Relaxed structures from a DFT study of interstitial O near the interface of amorphous HfO2 on amorphous InGa3Zn2O8

They can include metastable forms and reference structures, such as a clean host or a free molecule. Learned potentials proposed many of the starting structures, and made any amorphous part.

A periodic cell (Ga30Hf40In10O161Zn20, charge +1, net moment 1 μB), relaxed in r2SCAN:
261
Lattice="11 0 0 0 11 0 0 0 25.96" pbc="T T T"
O 6.22 8.453 0.013
Ga 0.845 4.812 0.171
O 0.806 1.303 0.34
Ga 1.776 9.382 0.541
O 4.264 0.009 0.661
O 4.509 5.759 0.769
In 9.896 2.087 0.867
O 10.271 5.868 0.947
O 0.411 8.151 0.884
O 3.403 8.463 0.909
Zn 4.77 1.891 0.969
O 7.731 9.932 1.308
O 8.583 3.671 1.525
Zn 7.306 0.817 1.669
O 1.82 5.484 1.664
O 7.181 5.922 1.733
Zn 7.024 8.024 1.771
In 9.81 9.748 1.825
O 1.053 10.399 1.961
O 6.241 2.643 2.122
Zn 5.702 4.629 2.057
Ga 4.474 9.785 2.07
Ga 1.453 1.311 2.17
O 3.182 2.071 2.209
Ga 0.503 6.752 2.254
O 0.472 2.972 2.369
O 9.312 0.844 2.453
In 3.454 6.791 2.454
O 8.977 7.805 2.456
Ga 8.846 5.864 2.649
Zn 2.695 3.89 2.676
O 8.642 3.836 2.856
O 5.21 8.111 2.869
O 5.773 0.093 2.972
O 1.68 7.846 3.155
O 4.274 4.947 3.391
O 10.573 5.731 3.524
O 3.345 10.172 3.484
Zn 4.024 1.009 3.744
Ga 1.503 9.664 3.739
Zn 7.223 2.583 3.79
Ga 0.231 4.045 3.893
O 10.286 9.685 3.992
O 1.182 0.777 4.084
O 8.191 6.146 4.422
In 10.081 0.831 4.492
O 1.946 4.287 4.52
Ga 6.685 10.646 4.484
In 9.005 8.081 4.611
Ga 5.383 7.876 4.731
O 7.035 8.9 4.751
O 7.972 1.002 4.917
O 3.449 6.936 4.872
O 10.237 2.986 5.024
O 6.506 3.606 5.166
Ga 3.504 5.086 5.174
O 3.663 1.977 5.299
Ga 7.188 5.213 5.595
O 1.611 9.332 5.594
O 5.828 6.422 5.736
O 5.836 0.267 5.984
In 1.884 1.24 6.053
Ga 2.741 8.039 6.155
Zn 4.982 2.916 6.28
O 4.552 8.703 6.365
O 10.799 0.344 6.548
O 9.749 7.943 6.522
Zn 0.042 9.341 6.733
Ga 7.425 1.11 6.797
Ga 10.417 3.419 6.806
O 4.01 4.554 6.873
Ga 4.727 10.387 7.14
O 1.028 2.67 7.32
O 7.929 5.197 7.301
O 10.529 5.17 7.282
O 3.017 0.016 7.413
Zn 5.644 7.245 7.436
O 6.291 2.328 7.597
O 9.059 2.324 7.554
Ga 9.114 6.625 7.646
O 2.016 7.448 7.728
O 8.313 10.753 7.758
Ga 9.915 0.648 8.206
O 7.4 7.657 8.218
Zn 0.918 5.885 8.298
O 5.792 10.425 8.614
In 7.673 3.614 8.697
O 0.392 9.841 8.678
Ga 4.172 4.68 8.819
O 4.535 6.669 8.902
Ga 7.444 9.423 8.857
Ga 2.198 10.345 8.932
Zn 1.754 2.673 9.026
O 3.756 2.866 9.139
Zn 5.452 1.541 9.206
O 10.203 6.905 9.226
Ga 2.846 7.402 9.465
O 5.987 4.628 9.596
O 2.364 5.469 9.605
O 3.472 9.187 9.579
O 1.936 0.792 9.981
O 9.902 1.02 10.033
Ga 10.711 8.702 10.026
O 7.171 2.048 10.091
O 8.935 9.345 10.123
In 6.314 6.643 10.205
O 8.858 4.167 10.447
O 6.418 8.833 10.48
O 1.341 7.852 10.604
Ga 9.551 5.876 10.694
Ga 4.866 9.89 10.699
O 4.826 0.71 10.797
O 1.128 3.154 10.765
Ga 8.303 0.927 11.014
Zn 0.477 0.454 11.149
In 3.298 2.005 11.217
O 8.143 6.87 11.182
Ga 1.843 4.811 11.432
Zn 7.223 3.468 11.562
O 3.55 4.035 11.671
O 10.972 5.33 11.695
Ga 7.946 8.81 11.689
O 0.072 9.607 11.85
O 5.066 6.695 11.877
In 10.267 3.146 12.021
O 7.676 10.679 12.205
O 4.519 9.372 12.406
O 8.348 2.099 12.5
Ga 4.733 5.068 12.531
Ga 1.135 8.045 12.498
O 10.969 1.293 12.822
O 2.107 6.326 12.817
O 2.8 0.935 12.927
O 6.244 4.142 12.978
Zn 5.694 8.059 13.203
O 1.288 3.727 13.327
O 10.587 7.413 13.406
O 7.596 8.246 13.384
Zn 10.363 10.403 13.465
Zn 3.45 10.223 13.642
O 9.705 4.195 13.811
Hf 0.243 5.524 13.876
Hf 7.404 0.802 14.081
Hf 1.554 1.943 14.099
O 2.104 8.62 14.058
O 4.294 5.236 14.375
Zn 8.922 7.452 14.535
O 5.719 2.024 14.693
Hf 3.178 6.922 14.706
O 8.912 10.668 14.725
Hf 5.741 4.014 15.041
O 4.917 7.937 14.974
O 0.531 10.795 15.039
O 8.457 2.132 15.327
O 6.115 10.61 15.258
O 1.661 5.667 15.362
O 3.026 2.437 15.492
O 3.293 10.571 15.536
O 7.333 5.057 15.596
O 10.072 5.947 15.617
O 0.391 2.196 15.753
Hf 9.136 4.078 15.809
Hf 9.936 0.845 16.089
Hf 4.599 0.981 16.101
Hf 1.556 9.457 16.146
O 7.946 7.863 16.157
Hf 6.167 8.857 16.415
O 2.697 7.668 16.596
O 10.992 8.103 16.695
O 5.404 3.948 17.025
Hf 1.831 2.985 17.146
O 10.966 4.118 17.055
Hf 0.694 6.206 17.079
O 5.48 7.183 17.549
O 10.127 10.374 17.478
O 5.953 1.204 17.593
O 8.443 4.269 17.726
Hf 9.138 8.484 17.728
Hf 6.856 5.629 17.791
O 9.521 1.83 17.862
O 3.499 1.863 17.882
O 4.942 9.713 17.912
O 7.5 9.698 17.878
O 2.14 10.076 17.896
O 2.197 4.818 18.008
Hf 3.689 8.075 18.42
O 1.047 1.769 18.558
O 8.245 6.842 18.682
Hf 5.283 2.836 18.78
Hf 10.06 3.645 18.889
O 10.76 5.758 18.905
O 1.661 7.499 18.977
Hf 10.074 0.409 19.227
Hf 6.413 10.928 19.19
Hf 2.682 0.482 19.299
O 6.095 4.758 19.418
O 10.142 8.429 19.532
O 3.851 6.458 19.673
O 6.924 2.088 19.773
Hf 1.794 5.608 19.912
O 4.64 0.922 19.98
O 3.26 9.413 20.082
O 8.365 10.794 20.099
O 0.772 10.791 20.183
O 0.744 3.883 20.306
O 8.884 4.53 20.288
O 9.854 2.076 20.427
O 4.193 3.432 20.414
Hf 9.473 6.505 20.441
Hf 0.976 8.764 20.497
O 6.139 9.72 20.893
O 2.382 1.578 21.119
Hf 7.622 3.249 21.246
Hf 4.763 5.312 21.156
O 0.418 6.775 21.264
O 8.051 7.662 21.321
Hf 0.57 2.251 21.474
O 2.675 5.569 21.738
Hf 4.38 9.02 21.842
Hf 8.095 9.611 21.773
O 10.278 9.43 21.91
Hf 4.23 1.983 21.956
O 6.656 4.89 21.981
O 5.298 7.155 22.025
O 2.293 8.416 22.131
O 6.242 2.119 22.482
O 9.149 5.736 22.53
O 4.244 10.937 22.503
O 8.737 2.751 22.876
O 4.266 3.95 22.889
Hf 7.231 6.67 22.961
O 0.537 3.452 23.071
Hf 1.644 6.743 23.056
O 0.44 0.921 23.211
O 8.674 10.737 23.442
O 7.141 8.726 23.451
Hf 10.673 10.13 23.7
Hf 9.702 4.3 23.787
O 3.223 1.702 23.987
O 0.362 8.189 23.966
O 4.264 8.895 23.998
Hf 7.095 2.192 24.351
O 3.105 6.335 24.405
O 0.302 5.76 24.503
O 5.798 5.954 24.504
Hf 3.945 10.828 24.533
Hf 1.355 2.176 24.587
O 6.065 0.303 24.679
Hf 4.165 4.476 24.754
O 8.405 6.743 24.792
O 8.004 3.967 24.906
O 1.934 10.272 24.924
Hf 7.508 9.941 25.102
O 5.444 2.998 25.412
Hf 10.194 7.346 25.361
Hf 4.618 7.446 25.354
O 10.689 3.444 25.474
O 2.347 3.821 25.458
O 9.612 9.435 25.469
O 8.219 1.193 25.796
Zn 7.283 5.481 25.827

A periodic cell (Ga30Hf40In10O161Zn20, charge +1, net moment 1 μB), relaxed in r2SCAN:
261
Lattice="11 0 0 0 11 0 0 0 25.96" pbc="T T T"
O 6.19 8.443 0.008
Ga 0.854 4.874 0.151
O 0.691 1.517 0.53
Ga 1.778 9.325 0.501
O 4.483 5.704 0.747
O 4.254 10.957 0.678
O 0.307 8.234 0.884
O 3.381 8.411 0.885
Zn 4.81 1.854 0.972
In 9.636 2.444 0.999
O 10.194 5.882 0.97
O 7.704 9.977 1.276
O 1.742 5.689 1.549
Zn 7.275 0.829 1.704
O 7.129 5.832 1.658
Zn 7.015 7.951 1.74
In 9.766 9.778 1.797
O 1.161 10.343 1.937
Zn 5.675 4.557 2.033
Ga 1.647 1.123 2.067
O 6.237 2.595 2.136
Ga 4.49 9.693 2.063
Ga 0.461 6.867 2.223
O 3.325 1.913 2.301
O 8.898 7.778 2.328
O 9.393 0.883 2.428
O 0.315 3.748 2.431
In 3.418 6.656 2.438
O 8.845 3.741 2.477
Ga 8.837 5.643 2.475
O 5.232 8.023 2.811
O 1.062 2.769 2.972
O 5.837 10.975 2.99
O 1.721 7.852 3.139
O 4.319 4.885 3.498
O 3.418 10.058 3.542
Zn 7.544 2.897 3.6
Zn 3.035 3.356 3.608
O 10.531 6.108 3.669
Ga 1.535 9.62 3.745
Zn 4.216 0.811 3.838
O 10.308 9.62 3.927
O 1.238 0.641 4.102
Ga 0.274 4.578 4.329
O 8.103 5.999 4.261
In 10.143 0.815 4.44
In 9.092 7.883 4.46
Ga 6.826 10.589 4.479
Ga 5.425 7.873 4.683
O 2.024 4.609 4.817
O 3.527 7.084 4.831
O 7.095 8.819 4.756
O 8.083 0.933 4.931
O 10.348 3.133 5.023
O 6.62 3.485 5.13
O 3.612 2.071 5.155
Ga 3.757 5.316 5.319
Ga 7.194 5.145 5.552
O 1.626 9.359 5.631
O 5.774 6.332 5.691
O 5.838 0.286 5.901
In 1.891 1.131 6.052
Zn 5.045 2.868 6.203
Ga 2.804 8.116 6.173
O 9.748 7.887 6.431
O 4.638 8.692 6.406
O 10.797 0.33 6.525
Ga 7.483 1.125 6.741
Zn 10.986 9.319 6.673
Ga 10.471 3.368 6.84
O 4.154 4.509 6.924
Ga 4.817 10.384 7.128
O 10.6 5.158 7.189
O 1.077 2.589 7.327
O 7.955 5.184 7.259
O 3.098 0.023 7.402
Zn 5.7 7.214 7.412
O 6.317 2.299 7.571
O 9.091 2.31 7.553
Ga 9.132 6.619 7.609
O 2.099 7.411 7.707
O 8.33 10.744 7.739
Ga 9.933 0.616 8.199
O 7.434 7.644 8.197
Zn 0.964 5.873 8.254
O 0.43 9.816 8.633
O 5.843 10.435 8.614
In 7.694 3.6 8.674
Ga 7.48 9.414 8.843
Ga 4.233 4.648 8.852
O 4.59 6.64 8.899
Ga 2.238 10.325 8.908
Zn 1.807 2.642 9.03
Zn 5.49 1.515 9.2
O 3.802 2.838 9.166
O 10.239 6.878 9.178
Ga 2.892 7.376 9.458
O 6.042 4.603 9.639
O 2.396 5.451 9.595
O 3.513 9.168 9.559
O 1.979 0.759 9.975
O 9.929 0.993 10.021
Ga 10.753 8.691 10
O 7.203 2.037 10.069
O 8.975 9.316 10.098
In 6.345 6.637 10.213
O 8.891 4.153 10.416
O 6.452 8.825 10.469
O 1.371 7.841 10.586
Ga 9.585 5.862 10.657
Ga 4.894 9.875 10.701
O 4.871 0.695 10.81
O 1.146 3.133 10.753
Ga 8.33 0.927 11.008
Zn 0.51 0.445 11.139
In 3.337 1.983 11.229
O 8.186 6.86 11.16
Ga 1.856 4.79 11.424
Zn 7.218 3.471 11.532
O 3.566 4.024 11.673
O 10.992 5.322 11.68
Ga 7.986 8.798 11.676
O 0.095 9.597 11.839
O 5.08 6.691 11.87
In 10.273 3.144 12.014
O 7.728 10.665 12.195
O 4.534 9.36 12.404
O 8.342 2.104 12.488
Ga 4.742 5.068 12.531
Ga 1.147 8.035 12.488
O 10.964 1.283 12.801
O 2.119 6.317 12.816
O 2.797 0.918 12.925
O 6.256 4.141 12.97
Zn 5.713 8.051 13.205
O 1.286 3.714 13.316
O 10.597 7.405 13.395
O 7.614 8.226 13.363
Zn 10.364 10.4 13.452
Zn 3.458 10.207 13.639
O 9.708 4.194 13.804
Hf 0.249 5.518 13.868
Hf 7.404 0.802 14.075
Hf 1.541 1.925 14.095
O 2.108 8.616 14.054
O 4.3 5.235 14.373
Zn 8.926 7.439 14.534
O 5.711 2.024 14.682
Hf 3.177 6.918 14.709
O 8.917 10.675 14.719
Hf 5.751 4.015 15.034
O 4.916 7.936 14.968
O 0.535 10.813 15.035
O 8.442 2.133 15.324
O 6.115 10.611 15.253
O 1.656 5.663 15.366
O 3.005 2.428 15.483
O 3.297 10.562 15.532
O 7.334 5.062 15.593
O 10.066 5.952 15.606
O 0.361 2.219 15.737
Hf 9.137 4.078 15.807
Hf 9.926 0.85 16.092
Hf 4.583 0.99 16.09
O 7.937 7.883 16.144
Hf 1.551 9.463 16.145
Hf 6.154 8.861 16.418
O 2.689 7.673 16.597
O 10.982 8.111 16.691
O 5.396 3.948 17.018
Hf 1.81 2.997 17.136
O 10.947 4.128 17.059
Hf 0.677 6.212 17.078
O 5.467 7.179 17.548
O 10.111 10.383 17.481
O 5.922 1.206 17.591
O 8.432 4.27 17.721
Hf 9.12 8.495 17.723
Hf 6.839 5.62 17.796
O 9.5 1.836 17.866
O 3.473 1.875 17.873
O 4.928 9.705 17.923
O 7.481 9.704 17.881
O 2.121 10.098 17.889
O 2.173 4.823 18.014
Hf 3.675 8.071 18.426
O 1.025 1.792 18.548
O 8.226 6.847 18.672
Hf 5.248 2.841 18.781
Hf 10.044 3.648 18.898
O 10.741 5.765 18.909
O 1.64 7.507 18.976
Hf 10.037 0.416 19.236
Hf 6.374 10.934 19.188
Hf 2.643 0.505 19.3
O 6.078 4.749 19.424
O 10.117 8.439 19.53
O 3.822 6.448 19.665
O 6.888 2.091 19.769
Hf 1.761 5.615 19.918
O 4.596 0.937 19.978
O 3.227 9.416 20.084
O 8.325 10.806 20.098
O 0.739 10.792 20.176
O 0.712 3.896 20.335
O 8.854 4.535 20.28
O 9.839 2.079 20.439
O 4.15 3.447 20.412
Hf 9.439 6.517 20.439
Hf 0.95 8.772 20.489
O 6.091 9.743 20.899
O 2.332 1.588 21.134
Hf 7.567 3.274 21.238
Hf 4.713 5.323 21.171
O 0.382 6.797 21.269
O 8.01 7.687 21.304
Hf 0.53 2.275 21.521
O 2.637 5.602 21.745
Hf 8.037 9.637 21.777
Hf 4.332 9.049 21.853
O 10.213 9.447 21.92
Hf 4.182 2.01 21.97
O 6.609 4.912 21.981
O 5.246 7.183 22.016
O 2.246 8.448 22.141
O 6.197 2.141 22.475
O 9.108 5.752 22.508
O 4.206 10.965 22.52
O 8.678 2.802 22.878
O 4.215 3.962 22.887
Hf 7.188 6.695 22.935
O 0.485 3.466 23.123
Hf 1.599 6.776 23.066
O 0.362 0.947 23.257
O 7.087 8.738 23.449
O 8.592 10.785 23.441
Hf 10.592 10.15 23.702
Hf 9.661 4.336 23.799
O 3.148 1.725 24.018
O 0.344 8.233 24.012
O 4.191 8.922 24.02
Hf 7.077 2.204 24.355
O 3.055 6.341 24.407
O 0.247 5.805 24.502
O 5.744 5.956 24.463
Hf 3.906 10.869 24.549
O 6.026 0.338 24.691
Hf 1.266 2.166 24.677
Hf 4.109 4.462 24.771
O 8.363 6.719 24.753
O 8.025 3.941 25
O 1.872 10.393 24.985
Hf 7.446 9.951 25.11
Hf 4.577 7.444 25.339
O 5.415 3.002 25.4
O 2.295 3.827 25.446
Hf 10.118 7.362 25.369
O 9.523 9.431 25.422
O 10.643 3.513 25.506
O 8.182 1.293 25.849
Zn 7.182 5.474 25.763

A periodic cell (Ga30Hf40In10O161Zn20, charge +2), relaxed in r2SCAN:
261
Lattice="11 0 0 0 11 0 0 0 25.96" pbc="T T T"
O 6.232 8.455 0.016
Ga 0.851 4.816 0.177
O 0.761 1.304 0.342
Ga 1.782 9.379 0.543
O 4.265 0.002 0.661
O 4.506 5.747 0.762
In 9.867 2.158 0.898
O 10.285 5.861 0.947
O 0.411 8.153 0.89
O 3.41 8.457 0.907
Zn 4.757 1.887 0.966
O 7.725 9.933 1.313
O 8.493 3.643 1.494
Zn 7.304 0.831 1.681
O 1.824 5.486 1.674
O 7.166 5.932 1.741
Zn 7.04 8.013 1.766
In 9.815 9.748 1.82
O 1.06 10.398 1.96
Zn 5.703 4.615 2.059
Ga 4.479 9.781 2.075
Ga 1.437 1.31 2.158
O 3.166 2.068 2.2
O 6.178 2.628 2.169
Ga 0.503 6.757 2.261
O 9.31 0.836 2.446
O 0.473 2.981 2.368
O 8.974 7.789 2.443
In 3.458 6.786 2.452
Ga 8.842 5.812 2.649
Zn 2.687 3.885 2.685
O 8.651 3.838 2.875
O 5.213 8.104 2.869
O 5.779 0.083 2.974
O 1.689 7.849 3.158
O 4.27 4.943 3.402
O 10.575 5.75 3.539
O 3.353 10.175 3.49
Zn 4.037 1.021 3.72
Ga 1.513 9.667 3.736
Zn 7.285 2.649 3.779
Ga 0.211 4.052 3.887
O 10.285 9.675 3.991
O 1.174 0.775 4.08
O 8.187 6.135 4.426
In 10.074 0.823 4.48
O 1.933 4.277 4.533
Ga 6.689 10.652 4.49
In 9.004 8.066 4.594
Ga 5.39 7.875 4.728
O 7.036 8.902 4.76
O 7.974 1.008 4.916
O 3.448 6.938 4.883
O 10.241 2.976 5.027
O 6.556 3.568 5.234
Ga 3.486 5.087 5.177
O 3.671 1.962 5.297
Ga 7.187 5.214 5.605
O 1.618 9.35 5.599
O 5.821 6.415 5.736
O 5.851 0.271 6.006
In 1.88 1.237 6.036
Ga 2.742 8.05 6.151
Zn 4.981 2.914 6.266
O 4.555 8.711 6.376
O 10.781 0.343 6.549
O 9.739 7.945 6.519
Zn 0.031 9.345 6.712
Ga 7.432 1.146 6.783
Ga 10.419 3.412 6.801
O 4.003 4.543 6.881
Ga 4.724 10.4 7.14
O 1.024 2.654 7.326
O 7.918 5.214 7.32
O 10.523 5.16 7.288
O 3.017 0.033 7.42
Zn 5.638 7.251 7.428
O 6.264 2.329 7.628
O 9.04 2.33 7.55
Ga 9.12 6.625 7.64
O 2.019 7.449 7.727
O 8.283 10.775 7.773
Ga 9.904 0.646 8.198
O 7.387 7.666 8.226
Zn 0.93 5.878 8.269
In 7.673 3.627 8.698
O 0.391 9.836 8.673
O 5.752 10.443 8.661
Ga 4.176 4.68 8.816
O 4.539 6.671 8.907
Ga 7.447 9.431 8.851
Ga 2.191 10.343 8.922
Zn 1.76 2.647 9.021
Zn 5.444 1.566 9.224
O 3.773 2.85 9.163
O 10.198 6.899 9.228
Ga 2.846 7.399 9.457
O 5.988 4.628 9.614
O 2.371 5.459 9.589
O 3.459 9.188 9.595
O 1.944 0.781 9.991
O 9.9 1.028 10.025
Ga 10.717 8.686 10.009
O 7.157 2.045 10.1
O 8.945 9.343 10.109
In 6.323 6.651 10.191
O 8.854 4.161 10.452
O 6.432 8.836 10.481
O 1.341 7.835 10.601
Ga 4.888 9.908 10.637
Ga 9.555 5.87 10.694
O 4.834 0.737 10.819
O 1.166 3.146 10.769
Ga 8.31 0.925 11.013
Zn 0.468 0.428 11.133
In 3.272 2.022 11.242
O 8.148 6.869 11.196
Ga 1.852 4.825 11.415
Zn 7.227 3.482 11.569
O 3.559 4.058 11.672
O 10.977 5.311 11.687
Ga 7.973 8.812 11.674
O 0.059 9.59 11.847
O 5.071 6.731 11.879
In 10.281 3.14 12.024
O 7.701 10.671 12.205
O 4.587 9.45 12.398
O 8.34 2.1 12.493
Ga 4.737 5.094 12.536
Ga 1.125 8.037 12.492
O 10.963 1.279 12.802
O 2.104 6.318 12.816
O 2.804 0.918 12.935
O 6.246 4.164 12.975
Zn 5.704 8.083 13.181
O 1.276 3.697 13.336
O 10.58 7.395 13.402
O 7.604 8.252 13.38
Zn 10.356 10.403 13.461
Zn 3.448 10.217 13.64
O 9.698 4.19 13.806
Hf 0.249 5.503 13.875
O 2.117 8.626 14.029
Hf 7.399 0.802 14.085
Hf 1.536 1.909 14.115
O 4.3 5.25 14.378
Zn 8.941 7.444 14.55
O 5.712 2.027 14.69
Hf 3.172 6.924 14.706
O 8.911 10.663 14.725
O 4.921 7.955 14.94
Hf 5.744 4.019 15.043
O 0.543 10.815 15.028
O 6.113 10.61 15.249
O 8.446 2.127 15.324
O 1.661 5.668 15.361
O 3.007 2.419 15.495
O 3.295 10.561 15.531
O 7.337 5.057 15.593
O 10.07 5.941 15.611
O 0.363 2.211 15.751
Hf 9.137 4.068 15.811
Hf 9.928 0.844 16.094
Hf 4.593 0.985 16.104
O 7.948 7.867 16.148
Hf 1.545 9.462 16.156
Hf 6.166 8.866 16.414
O 2.696 7.684 16.583
O 10.988 8.098 16.686
O 5.401 3.945 17.02
Hf 1.823 2.985 17.148
O 10.963 4.123 17.058
Hf 0.69 6.202 17.083
O 5.467 7.184 17.526
O 10.145 10.371 17.474
O 5.95 1.203 17.59
O 8.438 4.268 17.723
Hf 9.139 8.485 17.734
Hf 6.857 5.631 17.789
O 9.512 1.828 17.86
O 3.497 1.867 17.883
O 4.941 9.717 17.901
O 7.501 9.701 17.869
O 2.145 10.073 17.895
O 2.196 4.821 18.004
Hf 3.683 8.085 18.417
O 1.042 1.761 18.547
O 8.241 6.845 18.677
Hf 5.28 2.837 18.782
Hf 10.055 3.645 18.893
O 10.757 5.759 18.907
O 1.664 7.495 18.975
Hf 10.08 0.41 19.226
Hf 6.419 10.936 19.199
Hf 2.685 0.484 19.306
O 6.085 4.767 19.411
O 10.145 8.428 19.531
O 3.858 6.461 19.668
O 6.926 2.086 19.77
Hf 1.79 5.599 19.913
O 4.642 0.922 19.977
O 3.264 9.411 20.079
O 8.372 10.79 20.094
O 0.776 10.788 20.182
O 0.744 3.878 20.301
O 8.877 4.531 20.283
O 9.856 2.076 20.423
O 4.196 3.433 20.418
Hf 9.473 6.502 20.45
Hf 0.977 8.764 20.505
O 6.144 9.725 20.895
O 2.382 1.584 21.112
Hf 4.777 5.311 21.163
Hf 7.63 3.239 21.254
O 0.425 6.769 21.265
O 8.052 7.662 21.32
Hf 0.568 2.245 21.484
O 2.694 5.58 21.731
Hf 4.385 9.021 21.847
Hf 8.101 9.609 21.778
O 10.286 9.426 21.915
Hf 4.226 1.985 21.966
O 6.665 4.886 21.979
O 5.304 7.154 22.027
O 2.296 8.417 22.131
O 6.242 2.122 22.48
O 9.157 5.738 22.52
O 4.238 10.938 22.5
O 8.753 2.745 22.869
O 4.27 3.961 22.891
Hf 7.239 6.665 22.972
O 0.547 3.456 23.067
Hf 1.645 6.748 23.068
O 0.442 0.921 23.209
O 8.678 10.74 23.441
O 7.157 8.72 23.459
Hf 10.676 10.131 23.71
Hf 9.709 4.304 23.785
O 3.221 1.706 23.986
O 0.372 8.191 23.974
O 4.269 8.896 23.999
Hf 7.097 2.183 24.355
O 3.112 6.337 24.404
O 0.31 5.764 24.5
O 5.81 5.952 24.51
Hf 3.944 10.83 24.534
Hf 1.345 2.174 24.599
O 6.058 0.299 24.667
Hf 4.169 4.476 24.772
O 8.418 6.713 24.794
O 8.006 3.959 24.886
O 1.929 10.281 24.93
Hf 7.511 9.952 25.107
O 5.448 2.994 25.414
Hf 10.197 7.341 25.368
Hf 4.629 7.444 25.355
O 10.701 3.451 25.46
O 2.351 3.819 25.465
O 9.609 9.427 25.469
O 8.206 1.181 25.801
Zn 7.303 5.45 25.849
